Simulation summary

LiMgAuIn in F-43m, wavelength: 633, thickness: 10 / PBEsol / b* -13 / metric chroma (C*) 18 / integrated solar absorptance A$_{sol}$ of an optically flat surface 33 % / VLT of a 10 nm film 28 % / width of the photon-energy range with indefinite permittivity 0.00 eV
Na$_2$BaMg(CO$_3$)$_2$F$_2$ in P-3m1 / HSE06 / volume 12.3 Å3/atom
PaAu$_2$In in Fm-3m / PBEsol / twice the first moment of the Eliashberg function α²F(ω) 15 meV² / ω$_{log}$ 7.0 meV
NbSe$_3$ in P2$_1$/m / r2SCAN+rVV10 / integrated solar absorptance A$_{sol}$ of an optically flat surface 56 % / quasi-static Q$_{LSPR}$ (−ε$_1$/ε$_2$) at 633 nm 0.00 / reflectance R at λ = 633 nm 41 %
LiRhAl$_2$ in Fm-3m / r2SCAN / integrated solar absorptance A$_{sol}$ of an optically flat surface 29 % / quasi-static Q$_{LSPR}$ (−ε$_1$/ε$_2$) at 633 nm 2.08 / reflectance R at λ = 633 nm 75 % / light transmittance τ$_v$ of a layer of thickness 10 nm under daylight illumination 61 % / difference in %R between polarizations (λ = 633 nm) 0 points / ratio of the two largest principal plasma energies (smaller/larger) 1
Cs$_2$Lu$_2$Sn$_3$O$_{10}$ in Cmcm / r2SCAN / calculated density 5.69 g/cm³ / cohesion energy 5.22 eV per atom
Be$_2$Ru(CN)$_6$ in Immm / r2SCAN+rVV10 / E$_f$ -0.15 eV per atom
PtCuBe$_2$ in I4/mmm / r2SCAN / magnetic moment per atom 0.00 μB/atom
alpha-PdCl$_2$ in Pnnm, temperature: 600, doping: 21 / r2SCAN / conductivity effective mass m*$_c$ at 600 K for an electron concentration of 10²¹ cm⁻³ 1.22 mₑ / electron complexity factor at 600 K and n = 10²¹ cm⁻³ 3.6 / peak thermoelectric power factor (PF) for electrons along the most favorable axis at 600 K with a constant relaxation time of 10 fs 116.4 μW/(cm K²) / hole conductivity effective mass at p = 10²¹ cm⁻³ and 600 K 3.64 mₑ / p-type Fermi surface complexity factor N$_v$*K* (10²¹ cm⁻³, 600 K) 2.1 / (S²σ)_max for hole doping along the highest-PF axis (CRTA, τ = 10 fs, T = 600 K) 61.2 μW/(cm K²)
LiYS$_2$ in R-3m / r2SCAN / calculated density 3.25 g/cm³ / energy above the convex hull of competing phases -46 meV atom⁻¹ / cohesion energy 5.02 eV per atom
Zr$_5$Ge$_3$B in P6$_3$/mcm / r2SCAN, quasi-harmonic to first order / mean linear thermal expansion coefficient at room temperature from r2SCAN 7.7 ppm/°C / mean α$_L$ (r²SCAN, 300–1000 K) 8.2 ppm/°C / r2SCAN-calculated mean Grüneisen constant at room temperature 1.46 / isochoric temperature derivative of pressure at room temperature from r2SCAN 3.09 MPa/K
Ge2SiH in P-1 / r2SCAN+rVV10 / E$_f$ 0.03 eV per atom
HgZnF$_3$ in P-31m / r2SCAN / volume 18.2 Å3/atom
NbCuBe in Imma / r2SCAN / magnetic moment per atom 0.00 μB/atom
Hf$_2$V$_3$Os in R-3m / r2SCAN / volume 16.1 Å3/atom
BaSrNCl in P21/m / r2SCAN+rVV10 / E$_f$ -1.70 eV per atom
Li$_2$NiF$_6$ in P-31m / r2SCAN+U / magnetic moment per atom 0.00 μB/atom
Na$_2$CuAs in Cmcm / r2SCAN, of the electrons alone, at long wavelengths / birefringence δ 1.108 / refractive index (RI) 3.073
CuAlSeS in Pmm2 / HSE06 / magnetic moment per atom 0.00 μB/atom
BaPtO2 in Cmcm, no. 63, temperature: 300 / Boltzmann equation in PET-MAD, on a structure that the potential relaxed and DFT didn't / mean lattice thermal conductivity κ$_L$ at room temperature (BTE, machine learning potential) 4.30 W/m-K / highest principal lattice thermal conductivity at room temperature from the Peierls–Boltzmann equation with a machine-learned force field 8.34 W/m-K / lattice thermal conductivity along the least conductive direction at room temperature (BTE, machine-learned potential) 1.96 W/m-K / max/min LTC anisotropy at room temperature (MLIP-BTE) 4.26 / mean lattice contribution to the thermal conductivity at room temperature with all elements monoisotopic (Boltzmann equation, machine-learnt potential) 4.33 W/m-K / phonon ⟨Γ/ω⟩ at room temperature (MLIP, BTE) 3.4 %
YCuS$_2$ in Pnma / r2SCAN / computed Kane energy at the minimum direct band gap 0.00 eV
CuGaCl$_4$ in P-42c / r2SCAN+D4 / magnetic moment per atom 0.00 μB/atom
Cs$_2$RbCdI$_4$Cl in I4/mcm / r2SCAN+rVV10 / volume 42.6 Å3/atom
SrLaH$_4$ in P4/mmm / r2SCAN / magnetic moment per atom 0.00 μB/atom
ordered KGe$_{0.5}$Si$_{0.5}$Se$_2$ in I-42m / r2SCAN+rVV10 / magnetic moment per atom 0.00 μB/atom
CsCuC$_2$ in P4$_2$/mmc / HSE06 / computed band gap E$_g$ 2.75 eV
PtSe in R-3 / r2SCAN / volume 19.6 Å3/atom
TlCl in Cmcm / r2SCAN+rVV10 / calculated density 6.78 g/cm³ / energy above the convex hull of competing phases 14 meV atom⁻¹ / cohesion energy 3.03 eV per atom; vs measured: TlCl (Pm-3m): density = 7 g/cm³ (288 to 298 K), cohesive energy = 2.6 eV per atom
CaBeBr$_4$ in Cmcm / rev-vdW-DF2 / computed band gap E$_g$ 3.68 eV
DySBr in Pmmn / r2SCAN+D4 (remark: 4f moments left out) / magnetic moment per atom 0.00 μB/atom
CaZnSi$_2$O$_6$ clinopyroxene, gap: G0W0 / the Bethe-Salpeter equation (on r2SCAN's bands) / BSE binding energy of the lowest singlet exciton 0.622 eV / first bright exciton energy above S$_1$ 304 meV / splitting between the lowest singlet and the first non-dark singlet 304 meV / E(S$_1$) − E(T$_1$) 104.9 meV
CsBr$_2$Cl in Pmc2$_1$ / HSE06 / computed band gap E$_g$ 3.30 eV